NbRu2Cu (P4/mmm), neutral missing ruthenium atom, 32-atom cell by AM05 -> D(E) averaged from about 0.4 eV below to about 0.4 eV above E_F 0.897 states/eV per atom
Heusler ScNi2Ga, (1 1 0) surface plane, 4.2 Å film by r2SCAN+rVV10 -> surface energy σ 1.57 J m⁻²